monoclinic HfVO4 (010) surface [P2/c], d_slab = 15.3 Å
functional: r2SCAN
surface energy: 0.99 J m-2

CaMg2S3 [Immm], (010) surface, 5.4 Å film
functional: HISS
remark: doubtful: it includes the strain energy of another functional's geometry
surface energy: 0.39 J m-2

monoclinic Ni3Si4 (010) surface [C2/m], d_slab = 7.2 Å
functional: LDA
remark: doubtful: it includes the strain energy of another functional's geometry
surface energy: 2.03 J m-2

orthorhombic CsKC2 (010) surface [Pnma], d_slab = 14.6 Å
functional: PBEsol
surface energy: 0.27 J m-2

monoclinic AgInSTe (010) surface [Cc], d_slab = 13.0 Å
functional: PBEsol
surface energy: 0.34 J m-2

orthorhombic HfPt3Pd4 (010) surface [Immm], d_slab = 9.9 Å
functional: SevenNet-l3i5 (machine-learned potential)
surface energy: 1.55 J m-2

tetragonal HfTi2C3 (100) surface [I4/mmm], d_slab = 9.4 Å
functional: PBEsol
surface energy: 3.73 J m-2

monoclinic AgCu9 (100) surface [C2/m], d_slab = 12.1 Å
functional: HSE06
remark: doubtful: it includes the strain energy of another functional's geometry
surface energy: 1.52 J m-2

CoAgCu5 [R3m], (11-20) surface, 6.5 Å film
functional: EAM (force field)
surface energy: 1.55 J m-2

tetragonal TiMoCu (100) surface [P4/nmm], d_slab = 4.7 Å
functional: HSE06
remark: doubtful: it includes the strain energy of another functional's geometry
surface energy: 2.62 J m-2

rhombohedral ScZrP2 (11-20) surface [R-3m], d_slab = 7.4 Å
functional: HSE06
remark: doubtful: it includes the strain energy of another functional's geometry
surface energy: 1.67 J m-2

Ni2CuGe4 [R-3m], (0001) surface, 16.2 Å film
functional: r2SCAN
surface energy: 1.06 J m-2

hexagonal Sc3RuCo2Sn3 (10-10) surface [P-62m], d_slab = 12.8 Å
functional: HSE06
remark: doubtful: it includes the strain energy of another functional's geometry
surface energy: 1.39 J m-2

tetragonal Ta2Pd3 (110) surface [I4/mmm], d_slab = 6.0 Å
functional: HSE06
remark: doubtful: it includes the strain energy of another functional's geometry
surface energy: 2.18 J m-2

tetragonal HfCuGe2 (101) surface [P4/nmm], d_slab = 6.9 Å
functional: MS-B86bl
remark: doubtful: it includes the strain energy of another functional's geometry
surface energy: 1.69 J m-2

tetragonal Mn4RhCo3 (100) surface [I4/mmm], d_slab = 8.1 Å
functional: PET-OMat-S (machine-learned potential)
surface energy: 2.24 J m-2